Computed values

formula, system, method, remark, result
the reaction Rh(EtCp)(chd)* → Rh(cyclo[C(CHCH3)CHCHCHCH])(chd)* + H* on Rh(111) precovered with 7.6 CO per nm², "1.57 nm² cell, chd: 1,3-cyclohexadiene", RPBE//rev-vdW-DF2, "the reactant is unbound in this method, so this means little", activation energy (E_a) relative to the adsorbed reactant state 0.68 eV
the reaction CH3CH2OH* → CH3CH2O* + H* on Ir(111) precovered with 3.1 acac per nm², "1.61 nm² cell, acac: acetylacetonate", r2SCAN+rVV10//rev-vdW-DF2, the same calculation in rev-vdW-DF2 missed its lab check on clean surfaces' barriers; the layer has a lower arrangement that the search missed; the layer rearranges into a lower form than its reference; the search may have missed a lower arrangement of the layer, activation energy (E_a) relative to the adsorbed reactant state 0.80 eV
reaction MoH2Cp2* → MoH2(cyclo[CCHCHCHCH])(Cp)* + H* on Mo(321) precovered with 10.8 H per nm², 1.67 nm² cell, optB88-vdW//rev-vdW-DF2, "the same calculation in rev-vdW-DF2 missed its lab check on clean surfaces' barriers; an adsorbate's ring lies on the surface, and has nearly left its metal", activation energy (E_a) relative to the adsorbed reactant state 0.45 eV
CH3CH2I(a) → CH3CHI(a) + H(a) on Ru(0001) precovered with 1.3 hexafluoroacetylacetonato ligands/nm², "1.59 nm² cell, hfac: hexafluoroacetylacetonate", RPBE//rev-vdW-DF2, "only an estimate, as no saddle converged; further bonds break past the saddle", activation energy (E_a) relative to the adsorbed reactant state 1.01 eV; activation barrier for the back reaction starting from separately adsorbed products 0.76 eV
SiCl3F* dissociation to SiCl2F* + Cl* on the CoSi2(110) surface exposing both Co and Si, -, rev-vdW-DF2, this method missed its lab check, activation energy (E_a) relative to the adsorbed reactant state 0.47 eV; transition-state energy referenced to the vapor-phase reactant 0.07 eV
the reaction CH3CH2CH2CH* → CH3CH2CH2C* + H* on Al-terminated Ni2Al3(10-11), -, RPBE//rev-vdW-DF2, -, activation energy (E_a) relative to the adsorbed reactant state 1.52 eV
reaction Cu(hfac)(cod)* → Cu(cyclo[CH2CH2CHCHCH2CHCHCH])(hfac)* + H* on Al/Cu-terminated θ-CuAl2(101), "cod: 1,5-cyclooctadiene, hfac: hexafluoroacetylacetonate", rev-vdW-DF2, this method missed its lab check; it probably has a faster way to split; further bonds break past the saddle, activation energy (E_a) relative to the adsorbed reactant state 1.24 eV; transition-state energy referenced to the vapor-phase reactant -1.19 eV
reaction TiI4* → TiI3* + I* on Al-terminated γ-TiAl(110) precovered with 3.7 CH3CH(CH2)CH3 per nm², 1.37 nm² cell, RPBE//rev-vdW-DF2, "the surface itself rearranges; an adsorbed state may be short-lived; the layer rearranges into a higher form than its reference, and a lower one may exist; may include a further rebuilding of the surface; DFT didn't follow the whole path; the reactant is unbound in this method, so this means little", activation energy (E_a) relative to the adsorbed reactant state 2.64 eV
the reaction Ru(CO)5* → Ru(CO)4* + CO* on Al-terminated RuAl(100) precovered with 14.9 Al per nm², 1.61 nm² cell, optB88-vdW//rev-vdW-DF2, the same calculation in rev-vdW-DF2 missed its lab check on clean surfaces' barriers; an adsorbed state may be short-lived; the surface itself rearranges; the layer is metastable; further bonds break past the saddle, activation energy (E_a) relative to the adsorbed reactant state 0.15 eV